Calculated properties

With r2SCAN+rVV10, we obtain for C14H8N2O6U in P-1 a conduction-band effective mass at 23° from [011] of 10 m_0 and an electron effective mass in a direction tilted 18 degrees from the a axis of 32 m_0.

Calculations on Kurrol's salt (NaPO3) in P21/c with r2SCAN meta-GGA yield a m_e* along b of 0.52 m_0, a m_e* (⊥ bc) of 0.53 m_0 and a m_e* along c of 0.54 m_0.